Calculated properties

r²SCAN+rVV10 run on Si0.5Ge0.5(100) 2×1 with a single F bonded to each dimer atom, etch step (*Ge)(*Si)SiF2 → the surface without it + SiF2(g) (SiF2 leaving; once the site has reacted with 1 F2), starting bonds around one Si of the site, in Å: r(Si–F) = 1.59 and 1.59, r(Si–Si) = 2.34, r(Si–Ge) = 2.38, lateral cell area 1.22 nm² (remark: one random arrangement of the alloy) finished: ZPE correction to the reaction energy with products fully separated = -0.10 eV